DFT-r2SCAN gives TaNb4N5 (R-3m) (pressure: 1.5 GPa) a volumetric strain of -0.461 %.

rVV10 predicts that Sr3In2O4Te2 (R-3m) (pressure: 6 GPa) has a volumetric strain of -8.566 %.

DFT-r2SCAN gives La4BiS7 (P-4m2) (at 4 GPa) a volumetric strain of -4.877 %.

DFT-PBEsol gives CoAg (R-3m) (pressure: 6 GPa) a volumetric strain of -3.472 %.

DFT-r2SCAN predicts that In7Te10 (R32) (pressure: 1.5 GPa) has a volumetric strain of -7.197 %.

DFT-r2SCAN gives Ti5Si (R32) (pressure: 2.5 GPa) a volumetric strain of -1.880 %.

DFT-PBEsol predicts that Al3P2As (P3m1) (pressure: 1 GPa) has a volumetric strain of -1.187 %.

DFT-r2SCAN predicts that TaAg8 (I4/mmm) (pressure: 8 GPa) has a volumetric strain of -5.873 %.

DFT-r2SCAN gives Al6C3N2 (R-3m) (pressure: 12 GPa) a volumetric strain of -5.826 %.

DFT-r2SCAN predicts that PbNbNO2 (P4/mmm) (at 3 GPa) has a volumetric strain of -1.414 %.

DFT-PBEsol predicts that Ti2Co4CuRh (P4/mmm) (pressure: 2.5 GPa) has a volumetric strain of -1.081 %.

DFT-r2SCAN gives Y2Ag (P-62m) (at 4 GPa) a volumetric strain of -6.045 %.

DFT-r2SCAN gives ilmenite-type NiTiO3 (pressure: 4 GPa) a volumetric strain of -1.887 %.

r2SCAN+D3(BJ) gives WNb2S6 (P-6m2) (pressure: 1 GPa) a volumetric strain of -2.169 %.

DFT-r2SCAN predicts that YCo2Si2 (I4/mmm) (pressure: 10 GPa) has a volumetric strain of -5.459 %.

HSE06+D3 gives N (P63/mmc) (at 1.5 GPa) a volumetric strain of -18.29 %.

DFT-HSE06 predicts that Fr4K2ICl5 (P-3m1) (pressure: 2 GPa) has a volumetric strain of -11.07 %.

DFT-r2SCAN gives CePtPO (P4/nmm) (pressure: 8 GPa) a volumetric strain of -6.834 %.

rev-vdW-DF2 gives TiReS4 (P-3m1) (at 2 GPa) a volumetric strain of -4.646 %.

DFT-HSE06 gives Rb3MnO4 (I-42m) (at 1 GPa) a volumetric strain of -2.915 %.

DFT-r2SCAN predicts that CoNiW2P4 (P-3m1) (pressure: 1.5 GPa) has a volumetric strain of -0.678 %.

DFT-PBEsol gives MoCo2Pt (I4/mmm) (pressure: 7.5 GPa) a volumetric strain of -2.655 %.

HSE06+D3 predicts that Ga3Se2S (P3m1) (pressure: 8 GPa) has a volumetric strain of -15.99 %.

DFT-r2SCAN predicts that Zn5HgSe3Te3 (P3m1) (pressure: 0.5 GPa) has a volumetric strain of -0.940 %.